Computed values

Ga3O3(PO4) (R3m, no. 160); r2SCAN; mean Bader basin volume (Ga) 7.8 Å³; mean Bader basin volume (P) 2.6 Å³; mean Bader basin volume (O) 13.6 Å³
ZrNi2Cu (Pmmn); r2SCAN; mean Bader basin volume (Zr) 12.7 Å³; mean Bader basin volume (Ni) 13.7 Å³; mean Bader basin volume (Cu) 13.2 Å³
Ba2Ir3CuSn4 (P-4m2, no. 115); r2SCAN; mean Bader basin volume (Ba) 24.9 Å³; mean Bader basin volume (Ir) 27.1 Å³; mean Bader basin volume (Cu) 17.3 Å³; mean Bader basin volume (Sn) 21.6 Å³
La2IrAl3 (P63/mmc); r2SCAN; mean Bader basin volume (La) 22.5 Å³; mean Bader basin volume (Ir) 35.2 Å³; mean Bader basin volume (Al) 15.6 Å³
TiPd8Cu2 (C2/m); r2SCAN; mean Bader basin volume (Ti) 9.3 Å³; mean Bader basin volume (Pd) 15.7 Å³; mean Bader basin volume (Cu) 11.5 Å³
Sn4GeSe5 (I4); r2SCAN+rVV10; mean Bader basin volume (Sn) 23.5 Å³; mean Bader basin volume (Ge) 19.9 Å³; mean Bader basin volume (Se) 29.6 Å³
NiRh2O4 (I41/amd); r2SCAN+U; mean Bader basin volume (Ni) 11.6 Å³; mean Bader basin volume (Rh) 11.5 Å³; mean Bader basin volume (O) 10.7 Å³
TiTa2Nb (F-43m, no. 216); r2SCAN; mean Bader basin volume (Ti) 11.5 Å³; mean Bader basin volume (Ta) 20.7 Å³; mean Bader basin volume (Nb) 18.5 Å³
CsAu(NH3) (C2/c); r2SCAN; mean Bader basin volume (Cs) 36.9 Å³; mean Bader basin volume (Au) 39.1 Å³; mean Bader basin volume (N) 19.0 Å³; mean Bader basin volume (H) 4.2 Å³
Sc5HfSb6 (C2/m, no. 12); r2SCAN+rVV10; mean Bader basin volume (Sc) 12.2 Å³; mean Bader basin volume (Hf) 16.0 Å³; mean Bader basin volume (Sb) 37.0 Å³
LaSc4S6 (Cmcm, no. 63); r2SCAN; mean Bader basin volume (La) 20.2 Å³; mean Bader basin volume (Sc) 10.7 Å³; mean Bader basin volume (S) 26.0 Å³
KCaAcBr6 (P-31c); r2SCAN+rVV10; mean Bader basin volume (K) 22.5 Å³; mean Bader basin volume (Ca) 13.7 Å³; mean Bader basin volume (Ac) 25.7 Å³; mean Bader basin volume (Br) 45.2 Å³
CaAuCdIn (Cmc21, no. 36); r2SCAN; mean Bader basin volume (Ca) 14.8 Å³; mean Bader basin volume (Au) 28.2 Å³; mean Bader basin volume (Cd) 24.5 Å³; mean Bader basin volume (In) 26.0 Å³
Bi2CdZrO6 (R3, no. 146); r2SCAN; mean Bader basin volume (Bi) 19.2 Å³; mean Bader basin volume (Cd) 14.9 Å³; mean Bader basin volume (Zr) 10.6 Å³; mean Bader basin volume (O) 14.1 Å³
CoVTe4 (P2/m, no. 10); r2SCAN+rVV10; mean Bader basin volume (Co) 12.0 Å³; mean Bader basin volume (V) 11.6 Å³; mean Bader basin volume (Te) 30.7 Å³
Ba2AgAu4Ge3 (P-4m2, no. 115); r2SCAN; mean Bader basin volume (Ba) 25.3 Å³; mean Bader basin volume (Ag) 20.0 Å³; mean Bader basin volume (Au) 25.3 Å³; mean Bader basin volume (Ge) 19.6 Å³
CaAgGe2 (Pnma, no. 62); r2SCAN; mean Bader basin volume (Ca) 14.6 Å³; mean Bader basin volume (Ag) 22.0 Å³; mean Bader basin volume (Ge) 24.4 Å³
SrTl (Pm-3m, no. 221); r2SCAN; mean Bader basin volume (Sr) 22.0 Å³; mean Bader basin volume (Tl) 45.2 Å³
MgIn2Al (P4mm, no. 99); r2SCAN; mean Bader basin volume (Mg) 7.6 Å³; mean Bader basin volume (In) 27.4 Å³; mean Bader basin volume (Al) 26.7 Å³
Li3AuSe2 (Ibam, no. 72); r2SCAN; mean Bader basin volume (Li) 3.8 Å³; mean Bader basin volume (Au) 29.7 Å³; mean Bader basin volume (Se) 38.0 Å³
Sc5NbN6 (C2/m); r2SCAN; mean Bader basin volume (Sc) 8.7 Å³; mean Bader basin volume (Nb) 10.8 Å³; mean Bader basin volume (N) 13.2 Å³
CuAsSe2 (Cm, no. 8); r2SCAN+rVV10; mean Bader basin volume (Cu) 16.4 Å³; mean Bader basin volume (As) 21.4 Å³; mean Bader basin volume (Se) 29.1 Å³
C22H36N6NiO2S4 (P-1, no. 2); r2SCAN+rVV10; mean Bader basin volume (N) 13.6 Å³; mean Bader basin volume (H) 6.3 Å³; mean Bader basin volume (Ni) 13.3 Å³; mean Bader basin volume (C) 8.5 Å³; mean Bader basin volume (O) 17.6 Å³; mean Bader basin volume (S) 27.1 Å³
NiPdAgIn (F-43m, no. 216); r2SCAN; mean Bader basin volume (Ni) 13.3 Å³; mean Bader basin volume (Pd) 17.0 Å³; mean Bader basin volume (Ag) 16.1 Å³; mean Bader basin volume (In) 15.8 Å³
Y2Co5Ga4 (Fmmm, no. 69); r2SCAN; mean Bader basin volume (Y) 15.7 Å³; mean Bader basin volume (Co) 15.9 Å³; mean Bader basin volume (Ga) 16.0 Å³
KLaSiS4 (P21/m); r2SCAN+rVV10; mean Bader basin volume (K) 21.4 Å³; mean Bader basin volume (La) 20.9 Å³; mean Bader basin volume (Si) 5.4 Å³; mean Bader basin volume (S) 32.3 Å³
ZrGa3 (Pm-3m); r2SCAN; mean Bader basin volume (Zr) 14.9 Å³; mean Bader basin volume (Ga) 17.9 Å³
half-Heusler ZrNiBi; r2SCAN; mean Bader basin volume (Zr) 16.1 Å³; mean Bader basin volume (Ni) 16.1 Å³; mean Bader basin volume (Bi) 28.6 Å³
Zr4TiNi (P4/mcc, no. 124); r2SCAN; mean Bader basin volume (Zr) 20.2 Å³; mean Bader basin volume (Ti) 21.1 Å³; mean Bader basin volume (Ni) 19.5 Å³
La3PN (P21/m, no. 11); r2SCAN+rVV10; mean Bader basin volume (La) 32.5 Å³; mean Bader basin volume (P) 33.7 Å³; mean Bader basin volume (N) 19.7 Å³
Ca2PaN3 (Immm, no. 71); r2SCAN; mean Bader basin volume (Ca) 12.2 Å³; mean Bader basin volume (Pa) 17.1 Å³; mean Bader basin volume (N) 16.5 Å³
BaPtAuBi2 (P21/m, no. 11); r2SCAN+rVV10; mean Bader basin volume (Ba) 27.2 Å³; mean Bader basin volume (Pt) 27.5 Å³; mean Bader basin volume (Au) 26.4 Å³; mean Bader basin volume (Bi) 27.0 Å³